At the LC-ωPBE-D3(BJ)/SMD//B3LYP-D4 with no outer waters and a literature proton hydration energy level, the aqueous-phase deprotonation step [B(C6H5O2)(OH)2] → [B(C6H4O2)(OH)2]⁻ + H⁺ (ligand, in any protonation state: catecholate) (remark: the same calculation in ωB97M-V/SMD missed its lab check; the method's mean absolute error on like measurements is 4.1 log units) shows a pK_a at 25 °C of 3.0.